With GGA-PBEsol, we obtain for a neutral O monovacancy (VO) (site 2 of 3) in Ba2 O6 Ti1 Zr1 (No. 225) (30-atom cell) (remark: doubtful) a M$_{tot}$ per cell of 0.083 μ_B.

With GGA-PBEsol, we obtain for Sb at the Te position (SbTe) (site 2 of 3) in Cd3 Hg1 S1 Te3 (No. 6) (1 in 12) (remark: doubtful: the moment doesn't fit the electron count, so bands are partly filled on this k-mesh) a M$_{tot}$ per cell of 0.745 μ_B and a highest spin moment of any atom of 0.112 μ_B.

Calculations on S at the I position (SI) in a sheet of cadmium(II) iodide (under +1% of biaxial strain in its plane, 12.5% S) with GGA-PBEsol yield a M$_{tot}$ per cell of 1 μ_B and a highest spin moment of any atom of 0.334 μ_B.

Calculations on a neutral Al interstitial in MnZnAl4Te8 (P1) (28-atom cell) with r²SCAN yield a M$_{tot}$ per cell of 9 μ_B and a highest spin moment of any atom of 4.204 μ_B.

With GGA-PBE, we obtain for Sb at the Si position (SbSi) (site 5 of 6) in C1 Ge2 Si3 (No. 156) (5.56% Sb) (remark: doubtful) a M$_{tot}$ per cell of 0.338 μ_B and a highest spin moment of any atom of 0.052 μ_B.

Calculations on Ag at the Zn position (AgZn) in α-zinc dichloride (1 in 10) with GGA-PBE yield a M$_{tot}$ per cell of 1 μ_B and a highest spin moment of any atom of 0.337 μ_B.

Calculations on P at the Si position (PSi) (site 4 of 5) in Ge3 Si5 Sn2 (No. 8) (1 in 15) with GGA-PBE (remark: doubtful) yield a M$_{tot}$ per cell of 0.343 μ_B and a highest spin moment of any atom of 0.020 μ_B.

With LDA, we obtain for a neutral In monovacancy (VIn) (next to 4 As) in Al1 As1 In1 Sb1 (No. 156) (36-atom cell) (remark: doubtful: the moment doesn't fit the electron count, so bands are partly filled on this k-mesh) a M$_{tot}$ per cell of 0.745 μ_B and a highest spin moment of any atom of 0.317 μ_B.

With revPBE+D3(BJ), we obtain for neutral S on the P site (SP) in P1 S3 Zn1 (No. 12) (30-atom cell) (remark: doubtful: the moment doesn't fit the electron count, so bands are partly filled on this k-mesh) a M$_{tot}$ per cell of 0.778 μ_B and a highest spin moment of any atom of 0.189 μ_B.

Calculations on Cl at the S position (ClS) (6-fold site) in Cs1 S2 Sb1 (No. 14) (12.5% Cl) with GGA-PBE yield a M$_{tot}$ per cell of 1 μ_B and a highest spin moment of any atom of 0.266 μ_B.

With GGA-PBE, we obtain for neutral Fe on the Bi site (FeBi) in R-phase BFO (30-atom cell) a M$_{tot}$ per cell of 5 μ_B and a highest spin moment of any atom of 3.641 μ_B.

With r²SCAN, we obtain for a neutral B vacancy (site 3 of 4) in AlGaB4N6 (Pm) (24-atom cell) a M$_{tot}$ per cell of 1 μ_B and a highest spin moment of any atom of 0.514 μ_B.

With LAK, we obtain for P at the S position (PS) (site 1 of 2) in La2 S2 Se2 Sr1 (No. 9) (25% P) (remark: doubtful) a M$_{tot}$ per cell of 1 μ_B.

With r2SCAN+rVV10, we obtain for Pt at the Co position (PtCo) in Ba2 Co1 O4 (No. 62) (1 in 4) (remark: not the ground state; doubtful: the moment doesn't fit the electron count, so bands are partly filled on this k-mesh) a M$_{tot}$ per cell of 15.5 μ_B and a highest spin moment of any atom of 2.908 μ_B.

Calculations on a neutral O monovacancy (VO) in Mn1 O6 Sr2 Ti1 (No. 225) (40-atom cell) with GGA-PBEsol (remark: not the ground state) yield a M$_{tot}$ per cell of 12 μ_B and a highest spin moment of any atom of 3.176 μ_B.

With r²SCAN, we obtain for a neutral Cd monovacancy (VCd) in defect chalcopyrite cadmium gallium selenide (under +3% of biaxial strain in the (001) plane, 35-atom cell) a M$_{tot}$ per cell of 2 μ_B and a highest spin moment of any atom of 0.205 μ_B.

With GGA-PBE, we obtain for Cl at the O position (ClO) (site 1 of 8) in Hf2 O8 Ti1 Zr1 (No. 6) (1 in 16) a M$_{tot}$ per cell of 0.997 μ_B and a highest spin moment of any atom of 0.130 μ_B.

Calculations on Cl at the O position (ClO) (site 1 of 4) in La1 O8 Ta2 Y1 (No. 3) (12.5% Cl) with GGA-PBE yield a M$_{tot}$ per cell of 1 μ_B.

With PBE+D3(BJ), we obtain for a neutral B monovacancy (VB) in Al2 B1 P3 (No. 119) (30-atom cell) (remark: doubtful) a M$_{tot}$ per cell of 0.000 μ_B and a highest spin moment of any atom of 0.000 μ_B.

With GGA-PBE, we obtain for Cd at the Bi position (CdBi) (site 2 of 2) in Bi2 Mg1 S6 Ti1 (No. 146) (1 in 6) (remark: doubtful) a M$_{tot}$ per cell of 0.002 μ_B and a highest spin moment of any atom of 0.000 μ_B.

With r²SCAN, we obtain for a neutral H interstitial in CaCuF4 (I4/mcm) (24-atom cell) a M$_{tot}$ per cell of 3 μ_B and a highest spin moment of any atom of 0.700 μ_B.

Calculations on a neutral Hg monovacancy (VHg) in Hg1 Mg1 Te3 Zn1 (No. 156) (24-atom cell) with GGA-PBEsol (remark: doubtful: the moment doesn't fit the electron count, so bands are partly filled on this k-mesh) yield a M$_{tot}$ per cell of 0.752 μ_B and a highest spin moment of any atom of 0.077 μ_B.

Calculations on a neutral Zn monovacancy (VZn) in Cd1 S2 Zn1 (No. 160) (28-atom cell) with LDA (remark: doubtful) yield a M$_{tot}$ per cell of 0.459 μ_B and a highest spin moment of any atom of 0.082 μ_B.

Calculations on a neutral Si monovacancy (VSi) (site 8 of 8) in Ge1 N4 Si2 (No. 1) (28-atom cell) with GGA-PBEsol yield a M$_{tot}$ per cell of 4 μ_B and a highest spin moment of any atom of 0.597 μ_B.

Calculations on Cd at the Al position (CdAl) in Al1 Ga1 In1 N3 (No. 156) (1 in 4) with GGA-PBE (remark: doubtful: the moment doesn't fit the electron count, so bands are partly filled on this k-mesh) yield a M$_{tot}$ per cell of 0.614 μ_B and a highest spin moment of any atom of 0.087 μ_B.

Calculations on N at the O position (NO) (site 1 of 3) in Ge1 O8 Si3 (No. 12) (1 in 24) with LDA yield a M$_{tot}$ per cell of 1 μ_B and a highest spin moment of any atom of 0.810 μ_B.

With LDA, we obtain for Cl at the Se position (ClSe) (site 1 of 3) in Ga3 In1 S1 Se3 (No. 156) (1 in 12) (remark: doubtful: the moment doesn't fit the electron count, so bands are partly filled on this k-mesh) a M$_{tot}$ per cell of 0.556 μ_B and a highest spin moment of any atom of 0.038 μ_B.

With HSE06+D3(BJ), we obtain for Cu at the Zn position (CuZn) (site 1 of 3) in Hg2 S2 Te3 Zn3 (No. 8) (1 in 9) (remark: doubtful) a M$_{tot}$ per cell of 0.000 μ_B and a highest spin moment of any atom of 0.000 μ_B.

Calculations on Sb at the Sn position (SbSn) in O4 Sn1 Ti1 (No. 119) (1 in 5) with GGA-PBE (remark: doubtful) yield a M$_{tot}$ per cell of 0.348 μ_B and a highest spin moment of any atom of 0.067 μ_B.

With GGA-PBEsol, we obtain for Al substituting for Si (site 6 of 6) in SiC (Cm) (1 in 12) (remark: doubtful: the moment doesn't fit the electron count, so bands are partly filled on this k-mesh) a M$_{tot}$ per cell of 0.503 μ_B and a highest spin moment of any atom of 0.085 μ_B.

Calculations on a neutral Cu-on-In antisite in Cu2InAlO4 (P-3m1) (32-atom cell) with GGA-PBE (remark: doubtful: the moment doesn't fit the electron count, so bands are partly filled on this k-mesh) yield a M$_{tot}$ per cell of 1.677 μ_B and a highest spin moment of any atom of 0.714 μ_B.

Calculations on Co substituting for Ga (site 2 of 2) in defect chalcopyrite ZnGa2S4 (I-4) (1 in 10) with GGA-PBEsol (remark: doubtful) yield a M$_{tot}$ per cell of 3.98 μ_B.